Simulation summary

VNbO5 (P4/nmm) by MN12-SX → calculated band-gap energy 3.1 eV
AgSbF4 (Pmn21) by PET-MAD-S 1.6 (machine-learned potential) (remark: doubtful: it relaxed to a cell whose proportions differ from the given one's by over 8%; without LO-TO splitting) → highest Γ-point phonon frequency 529 1/cm
Y2ScAlN4 (C2/m), -1% uniaxial strain along [010] by DFT (LDA) → V/N 12 A^3/atom
AgCo4NiGa2 (R-3m) by SevenNet-l3i5 (machine-learned potential) → lowest q = 0 optical phonon frequency ν_opt (minus sign if imaginary) 67.67 1/cm
BeHgMgS3 (Imm2) by MACE-MPA-0 (machine-learned potential) → V/N 21 A^3/atom
Mn3Fe4Co (P2/m), 20 GPa by DFT-PBEsol → mean density of states in a window of roughly ±0.2 eV centred on E_F 1.522 states/eV per atom, spin polarisation of the electronic states near the Fermi level 19.90 %, largest local magnetic moment (spin contribution) 1.967 μ_B
GaAlAsSb (Pmc21) by SCAN → hole eff. mass (directional harmonic avg.) 0.125 m_0
EuAg2GeSi (I4mm) by DFT-PBEsol → net spin moment 1.4 Bohr magnetons per atom
IrNi5 (P-62m), 16 GPa by v2-sregTM → mean density of states in a window of roughly ±0.2 eV centred on E_F 1.366 states/eV per atom, spin polarisation of the electronic states near the Fermi level -54.43 %, largest local magnetic moment (spin contribution) 0.714 μ_B
Zr2Ti2CN3 (R3m), under uniaxial strain of +2.4% in the [0001] direction, other dimensions fixed by revTPSS → mean density of states in a window of roughly ±0.2 eV centred on E_F 0.354 states/eV per atom
Ti5Co2 (C2/c), [010] axis strained uniaxially by -1% by DFT-r2SCAN → cell parameter a 13.71 angstrom, b lattice parameter 5.522 angstrom, lattice parameter c 5.645 angstrom, density 5.561 g/cc, mean nearest-neighbor separation 2.328 angstrom, d_min(Co–first shell) 2.301 angstrom
GeSeTe, two-dimensional (2D) nanosheet by DFT (LDA) → mean density of states in a window of roughly ±0.2 eV centred on E_F 0.742 states/eV per atom